Calculated properties

## Hf3TiBi2P2 in P3m1
HSE results
formation energy: -0.9 eV/atom